Computed values

NbWIr2 [Pmmm]; DFT-PBEsol; calculated electronic band gap: 0.0 eV
TiSnPt2Se8 [No. 10]; rMS-RPBEl; calculated E_g (direct): 0.353 eV
SrCaCuGa [No. 160]; MS-B86bl (remark: doubtful: it includes the strain energy of another functional's geometry); E_form: -0.3 eV/atom
LaScPt2 [No. 38]; hybrid DFT (HSE06); E_form: -1.2 eV/atom
TiNbRu2 [No. 225]; DFT-PBEsol (remark: without LO-TO splitting); highest phonon wavenumber at q = 0 (without LO–TO splitting): 218 cm⁻¹
CdGa2PbAs4 [No. 121]; MACE-MPA-0 (machine-learned potential); lowest optical-branch frequency at the BZ center (negative for an imaginary mode): 46.34 cm⁻¹
RhTaO4 [No. 65]; hybrid DFT (HSE06); volume: 11 Å^3/atom
Nb2WVC4 [No. 8]; SOGGA11; E_form: -0.4 eV/atom
NaRbBi2Te4 [No. 5]; DFT-PBEsol (remark: doubtful); orientationally averaged electronic relative permittivity ε_r,∞: 11.81; directionally averaged long-wavelength refractive index: 3.436
Cs2K2GaI5 [No. 5]; DFT-PBEsol; G_H: 4.96 GPa; VRH Young's modulus: 12.93 GPa; highest Γ-point phonon frequency of the simulation cell: 104.1 cm⁻¹; energy of mixing ΔE_mix (reference states: K4GaI5 and Cs4GaI5, both in space group I4): 12.65 meV atom⁻¹; Poisson's ratio ν_H in the Hill approximation: 0.303; longitudinal sound speed in the polycrystalline material: 2.170 km/s
InGa3AlN5 [No. 160]; DFT-PBEsol; lowest optical-branch frequency at the BZ center (negative for an imaginary mode): 69.60 cm⁻¹
AlSnTe3 [No. 162], +1% equibiaxial strain in (0001); rVV10; lowest optical-branch frequency at the BZ center (negative for an imaginary mode): 21.60 cm⁻¹